Within rev-vdW-DF2, galena (PbS) (Fm-3m) is found to have an isotropic shear modulus μ (Hill approximation) of 31.69 GPa, an E_Hill of 80.14 GPa, a stiffness matrix element C11 of 140.7 GPa, a stiffness matrix element C12 of 14.75 GPa and a stiffness matrix element C44 of 19.25 GPa. As measured, it has a shear modulus of 34.3 GPa (isotropic-solid value), a Young's modulus of 70.2 GPa (300 K, ultrasonic pulse-echo), a C11 of 127 GPa (rock salt, 300 K), a C12 of 29.8 GPa (galena, single crystal, 298 K) and a C44 of 24.8 GPa (300 K).
Within PET-MAD-S 1.6 (machine-learned potential), simple cubic Sb (optimized from Pm-3m input geometry) is found to have an isotropic shear modulus μ (Hill approximation) of 25.87 GPa, an E_Hill of 66.71 GPa, a stiffness matrix element C11 of 128.0 GPa, a stiffness matrix element C12 of 15.06 GPa, a stiffness matrix element C44 of 14.41 GPa and a Poisson's ratio (Voigt–Reuss–Hill average) of 0.289. Measurements on Sb (R-3m) find a Young's modulus of 75.8 GPa and a Poisson's ratio of 0.251. Measurements on Sb (trigonal, R-3m) find a shear modulus of 20 GPa.
Ca₈CdMgSe₁₀ (P3m1) was studied in MACE-MPA-0 (machine-learned potential), where its isotropic shear modulus μ (Hill approximation) equals 13.34 GPa, its E_Hill equals 36.06 GPa, its stiffness matrix element C11 equals 54.98 GPa, its stiffness matrix element C12 equals 44.06 GPa, its stiffness matrix element C13 equals 20.40 GPa and its stiffness matrix element C33 equals 85.25 GPa.
Within DFT (PBEsol), GaPbLi₃Te₄ (P4̄3m) is found to have an isotropic shear modulus μ (Hill approximation) of 8.37 GPa, an E_Hill of 23.16 GPa, a stiffness matrix element C11 of 43.82 GPa, a stiffness matrix element C12 of 27.37 GPa and a stiffness matrix element C44 of 8.48 GPa.
BiCsO₃ (Pm3̄m) was studied in DFT (PBEsol), where its isotropic shear modulus μ (Hill approximation) equals 65.48 GPa, its E_Hill equals 157.7 GPa, its stiffness matrix element C11 equals 192.6 GPa, its stiffness matrix element C12 equals 36.94 GPa, its stiffness matrix element C44 equals 58.34 GPa and its Poisson's ratio (Voigt–Reuss–Hill average) equals 0.204.
BiYBa₂O₆ (P4/mmm) was studied in MACE-MPA-0+D3(BJ) (machine-learned potential), where its isotropic shear modulus μ (Hill approximation) equals 65.48 GPa, its E_Hill equals 164.5 GPa, its stiffness matrix element C11 equals 196.9 GPa, its stiffness matrix element C12 equals 95.87 GPa, its stiffness matrix element C13 equals 49.74 GPa and its stiffness matrix element C33 equals 227.4 GPa.
Within DFT (PBE), wurtzite MgSe (P63mc) is found to have an isotropic shear modulus μ (Hill approximation) of 15.90 GPa, an E_Hill of 42.71 GPa, a stiffness matrix element C11 of 68.48 GPa, a stiffness matrix element C12 of 37.46 GPa and a stiffness matrix element C13 of 31.81 GPa.
Within PET-OMat-S (machine-learned potential), PbCdSeTe (R3m) is found to have an isotropic shear modulus μ (Hill approximation) of 15.83 GPa, an E_Hill of 42.58 GPa, a stiffness matrix element C11 of 68.52 GPa, a stiffness matrix element C12 of 36.44 GPa, a stiffness matrix element C13 of 34.69 GPa and a stiffness matrix element C33 of 63.18 GPa.
Within rev-vdW-DF2, BSb (P6₃/mmc) (3 GPa) is found to have an isotropic shear modulus μ (Hill approximation) of 37.88 GPa, an E_Hill of 96.06 GPa, a stiffness matrix element C11 of 286.3 GPa, a stiffness matrix element C12 of 103.9 GPa, a stiffness matrix element C13 of 7.98 GPa and a stiffness matrix element C33 of 49.74 GPa.
Al₂Ga₃Sb₃As₂ (R3m) was studied in MACE-MPA-0 (machine-learned potential), where its isotropic shear modulus μ (Hill approximation) equals 26.33 GPa, its E_Hill equals 67.93 GPa, its stiffness matrix element C11 equals 94.21 GPa, its stiffness matrix element C12 equals 35.34 GPa, its stiffness matrix element C13 equals 29.71 GPa and its stiffness matrix element C33 equals 107.1 GPa.
Within DFT (PBE), ZnCdO₂ (P3m1) is found to have an isotropic shear modulus μ (Hill approximation) of 26.25 GPa, an E_Hill of 72.62 GPa, a stiffness matrix element C11 of 133.7 GPa, a stiffness matrix element C12 of 80.52 GPa, a stiffness matrix element C13 of 83.16 GPa and a stiffness matrix element C33 of 180.3 GPa.
MgTe (F4̄3m) was studied in DFT-LDA, where its isotropic shear modulus μ (Hill approximation) equals 12.22 GPa, its E_Hill equals 33.16 GPa, its stiffness matrix element C11 equals 48.39 GPa, its stiffness matrix element C12 equals 33.91 GPa and its stiffness matrix element C44 equals 17.34 GPa.